Calculated properties

Hf<sub>2</sub>AsN<sub>2</sub> (C2/m, no. 12)
functional: HSEsol
theoretical band-gap energy: 0.2 eV

NbW<sub>2</sub>Se<sub>2</sub>S<sub>3</sub>Cl (Pm, no. 6)
functional: HSE06+D3
theoretical band-gap energy: 1.0 eV

CuRh<sub>2</sub>O<sub>4</sub> (I4<sub>1</sub>/amd, no. 141)
functional: r²SCAN+U
theoretical band-gap energy: 0.0 eV

S<sub>4</sub>O<sub>11</sub> (P2<sub>1</sub>, no. 4)
functional: HSE06
theoretical band-gap energy: 4.6 eV

GaCrMo2O8 (Immm)
functional: HSE06
theoretical band-gap energy: 1.9 eV

Ba<sub>2</sub>AlPS<sub>2</sub> (Pnma, no. 62)
functional: HSE06
theoretical band-gap energy: 1.9 eV

In<sub>17</sub>N<sub>12</sub> (R3m, no. 160)
functional: r²SCAN+rVV10
theoretical band-gap energy: 0.0 eV

BaPbTeIF (P4/nmm, no. 129)
functional: HSE06 with spin-orbit coupling
theoretical band-gap energy: 1.0 eV

La<sub>6</sub>Sc<sub>4</sub>Ga<sub>3</sub>Al<sub>2</sub>BO<sub>24</sub> (I-42d, no. 122)
functional: HSE06
theoretical band-gap energy: 4.7 eV

B1 O3 Tl1 Zn1 (P-1)
functional: r2SCAN
theoretical band-gap energy: 3.2 eV

TlMg<sub>3</sub>Zn<sub>8</sub>Te<sub>12</sub> (P1, no. 1)
functional: HSEsol
theoretical band-gap energy: 0.8 eV

sodium hafnate (Na<sub>2</sub>HfO<sub>3</sub>) (C2/m, no. 12)
functional: G0W0 with spin-orbit coupling
theoretical band-gap energy: 7.3 eV

ordered Mg<sub>0.2</sub>Zn<sub>0.8</sub>S (Imm2, no. 44)
functional: HSE06
theoretical band-gap energy: 3.3 eV

AlSiS<sub>3</sub> (C2/m, no. 12)
functional: optB86b-vdW
theoretical band-gap energy: 2.3 eV

Mn<sub>15</sub>Si<sub>17</sub>O<sub>48</sub> (P1, no. 1)
functional: r²SCAN+U
theoretical band-gap energy: 2.6 eV

InSbO<sub>3</sub> (Pnma, no. 62)
functional: HSE06+D3
theoretical band-gap energy: 3.3 eV

Ba16O15(O2) (I4/mmm)
functional: HSE06
theoretical band-gap energy: 3.3 eV

ordered In<sub>0.25</sub>Ga<sub>0.75</sub>Te (I422, no. 97)
functional: r²SCAN+rVV10
theoretical band-gap energy: 0.0 eV

Li<sub>4</sub>MgZn<sub>11</sub>In<sub>20</sub>Te<sub>8</sub>Se<sub>36</sub> (C2, no. 5)
functional: HSE06
theoretical band-gap energy: 1.8 eV

Ca<sub>2</sub>YbCd<sub>2</sub>As<sub>2</sub>Se<sub>2</sub> (R-3m, no. 166)
functional: HSE06
theoretical band-gap energy: 1.7 eV

MnNi<sub>3</sub>Sn<sub>2</sub> (P-3m1, no. 164)
functional: r2SCAN
theoretical band-gap energy: 0.0 eV

SrSc<sub>2</sub>Se<sub>4</sub> (P2/m, no. 10), without spin polarization
functional: HSEsol
theoretical band-gap energy: 1.5 eV

Na<sub>2</sub>Mg<sub>2</sub>NiGa<sub>4</sub>Al<sub>18</sub>Ti<sub>2</sub>O<sub>41</sub> (C2/m, no. 12)
functional: HSE06
theoretical band-gap energy: 4.0 eV

Na<sub>3</sub>LiZr<sub>2</sub>O<sub>6</sub> (C2/m, no. 12)
functional: G0W0 with spin-orbit coupling
theoretical band-gap energy: 7.0 eV

RbTaTeO<sub>6</sub> (P4<sub>1</sub>22, no. 91)
functional: HSE06
theoretical band-gap energy: 3.8 eV

CaBi<sub>2</sub>O<sub>6</sub> (Pnma, no. 62)
functional: HSE06
theoretical band-gap energy: 1.8 eV

BiSbSe<sub>2</sub>S (Pnma, no. 62)
functional: HSE06+D3
theoretical band-gap energy: 1.2 eV

Ag<sub>6</sub>(SO<sub>4</sub>)(SeO<sub>4</sub>)F<sub>2</sub> (F-43m, no. 216)
functional: HSE06
theoretical band-gap energy: 1.9 eV

In<sub>17</sub>RuMo<sub>2</sub>SbO<sub>36</sub> (P1, no. 1)
functional: HSE06
theoretical band-gap energy: 2.4 eV

BeWH<sub>4</sub>CO<sub>4</sub> (F-43m, no. 216)
functional: r²SCAN+rVV10
theoretical band-gap energy: 5.2 eV

NaBa<sub>3</sub>NbO<sub>6</sub> (R-3c, no. 167)
functional: HSE06
theoretical band-gap energy: 4.6 eV

Sr7H12F2 (P-6)
functional: HSE06
theoretical band-gap energy: 4.6 eV